compound	space group	case	functional	ionization energy [eV]
Pb5S2Se3	Immm	(100) surface, 8.5 Å film	DFT-HSE06	5.0
Ag2SiSe3	Cmc21	(100) surface, 12.0 Å film	DFT-PBEsol	5.4